Calculated properties

anatase TiO2 in I41/amd, Co on Ti's site, charge 0, spin 1/2, about C2v symmetry, nucleus: Co with 6 O at 1.77 to 1.92 Å, part of the defect and with the most spin by PBEsol on HSE06 geometries (remark: transition-metal guests' couplings missed their lab check; a lower, rearranged state exists; the orbital term is left out, and may be large) → isotropic HFC a_iso for cobalt-59 -107 MHz, anisotropic ⁵⁹Co hyperfine parameter b (A∥ = a + 2b) -147 MHz